Computed values

formula; space group; case; functional; result
MoReS4; P21/m; at 4 GPa; r²SCAN+rVV10; average DOS within approximately ±0.4 eV of the Fermi level 0.269 states/eV per atom
Sn9Si2C; P3m1; -1.6% uniaxial strain along [1-100]; r²SCAN; "average DOS within approximately ±0.4 eV of the Fermi level 0.185 states/eV per atom; strain energy per atom 1.925 meV per atom; σ_uniaxial (tensile > 0) -1.199 GPa"